r2SCAN + Landauer transport run on Σ19 (32-50)[0001] symmetric tilt grain boundary in hcp Hf (remark: this method missed its lab check; may depend on the cell's size) finished: specific resistance = 1.58 fΩ m², ⟨R⟩, average electron reflection probability = 44.9 %, Landauer conductance per unit area = 0.2852 ×10¹⁵ S/m²
LAK + defect scattering theory run on tetragonal Al3V (No. 139), vanadium self-interstitial, D0_22 structure (remark: not checked against measurements; only the initial slope, as a whole at.% may add far less; may not be converged with the cell's size; a host atom left its site as it relaxed) finished: direction-averaged residual resistivity per atomic percent in the dilute limit = 443 μΩ cm per at.%